1. LiOsWO₆ [P4₂nm]: r2SCAN me* 2.20 m_0
2. BaPtCuGa [R3m]: r2SCAN formation energy -0.61 eV per atom
3. Na₃AgHf₂Se₆ [C2/m]: r2SCAN mean Bader charge on sodium atoms 0.86 e, mean Bader charge on silver atoms 0.42 e, mean Bader charge on hafnium atoms 2.15 e, mean Bader charge on selenium atoms -1.22 e
4. Cs2URu3O12 [R-3m]: r2SCAN V/N 15.5 Å³ per atom
5. RbCuCrTe₂Se [P2₁/m]: r²SCAN+rVV10 V/N 27.2 Å³ per atom
6. V₂OF₇ [Pc]: r²SCAN+U+rVV10 dNN(V–O) 1.61 Å, dNN(V–F) 1.71 Å
7. KLiZnP₂O₇ [Pmc2₁]: r2SCAN mass density 2.95 g/cc
8. Sr₃SbBO₃ [P6₃/mmc]: r2SCAN Sb 5s orbital occupancy per atom 1.8, mean energy of the filled antimony 5s states measured from the valence band edge -7.42 eV, Sb 5p orbital occupancy per atom 5.0, mean energy of the filled antimony 5p states measured from the valence band edge -0.49 eV, B 2p orbital occupancy per atom 1.0, mean energy of the filled boron 2p states measured from the valence band edge -5.67 eV